DFT results

Within AM05, Zr5Se2S2 (space group #12) (remark: doubtful: it includes the strain energy of another functional's geometry) is found to have a mixing energy relative to Zr5Se4 and Zr5S4 in the I4/m structure of -4.315 meV atom⁻¹.